| formula | symmetry | method | volume [Å³ per atom] |
|---|---|---|---|
| TlZnRhSe3 | R3m | r2SCAN | 22.9 |
| HfPbBi | Fddd, no. 70 | r2SCAN | 26.6 |
| La₃SbTe₃ | R3c, no. 161 | PBEsol | 30.9 |
| aluminum monoxycarbide | I4̄2d, no. 122 | r2SCAN | 11.2 |
| Ba₃Sr₉Bi₄I₆Br₆ | C2, no. 5 | HSE06 | 43.9 |
| Cu(N2)(AsF6) | P212121 | r2SCAN+rVV10 | 13.6 |
| RbTe₃ | Cmcm, no. 63 | r2SCAN+rVV10 | 37.8 |
| CdSc₅N₅ | P4/mmm, no. 123 | r2SCAN | 12.6 |